Formula, Symmetry, Case, Method, Remark, Result
alpha-quartz SiO2, P3221, +3% uniaxial strain along [0001], GLLB-SC, doubtful, hole eff. mass (directional harmonic avg.) 4.494 mₑ
Al1 Ga1 In1 N3, Cm, -, PBE, -, lattice constant a 12.11 Å; b 3.294 Å; unit-cell edge length c 7.913 Å; mass density 5.525 g cm⁻³; average nearest-neighbor distance ⟨d_NN⟩ 1.970 Å; angle between the a and c axes of the conventional cell 105.0 °